Calculated properties

bare (111)-oriented rhodium surface, surface Rh atom (bonded to 9 Rh, and to Nb of the adsorbate; 0.1 Å below the adsorbate-free surface's top heavy atom) beside intact adsorbed NbCl5, surface concentration Γ = 1.01 nm⁻² | RPBE ΔSCF on r²SCAN+rVV10 geometries (remark: its lab check passed, but had no case like this; at best metastable, as a reacted form is lower) | Rh 3d5/2 core-level binding energy relative to E$_F$ (calibrated against one experimental peak) 307.05 eV | Rh 3d5/2 binding energy shift relative to the substrate peak -0.17 eV